First-principles data

compound, system, method, imaginary frequency magnitude [cm⁻¹], r_In–H (extra reactant–reactant bond) [angstrom], MBO of the extra In–H bond between the two reactants, sum of Hirshfeld charges on the atoms of the first reactant [e], summed atomic spin populations Σρ_spin of the reactant 1 fragment
abstraction transition state of InF3(g) + H(g) → InF2(g) + HF(g), via the spin-doublet route, ωB97X-D3(BJ), 166, 1.96, 0.45, -0.07, 0.53